With DFT-r2SCAN, we obtain for an O atom (bonded to 2 In, 1 Ga and 1 Zn; 3.45 Å from the defect) at interstitial H (charge -1; as H on metal; nearest metals Zn at 1.7 Å, Zn at 1.8 Å, In at 3.1 Å, In at 3.4 Å and Zn at 3.7 Å) in reduced-density amorphous InGaZnO$_4$ (ρ = 5.24 g cm⁻³) (remark: such values missed their lab check; a learned potential made the glass; the structure isn't a minimum in HSE06; usually not the lowest form at this charge; includes a lasting rearrangement of the glass) a ¹⁷O C_Q of -2.83 MHz and a quadrupolar asymmetry parameter η$_Q$ of 0.35.